First-principles data

- KAgAcScSe₄ (P2/m): r2SCAN+SOC (remark: doubtful: the cell and its end members may not have kept one structure) alloy formation enthalpy from the P2/m parent compounds K₂AcScSe₄ and Ag₂AcScSe₄ -0.646 meV atom⁻¹